Crystal, Symmetry, System, Theory, Remark, Result
3C-carborundum, F-43m, point defect Hf_C, r²SCAN with HSE06 band edges, "spin-orbit coupling matters here, and is left out; less sure for a partly filled d or f shell; a charge may not be stable; an unsure finite-size correction", (+4/+3) thermodynamic transition level above the valence band edge 0.06 eV; (+4/+3) thermodynamic transition level below the conduction band edge 2.17 eV
monoclinic hafnium(IV) oxide, P2_1/c, "point defect Na_Hf, spin-polarized, total moment 3 μB at charge state +2 and 2 μB at charge state +1", DD-r²SCAN, the spin is unsure; the same atoms are lower as another defect; the host itself traps this carrier about as well, (+2/+1) thermodynamic transition level above the valence band edge 0.85 eV; (+2/+1) thermodynamic transition level below the conduction band edge 5.73 eV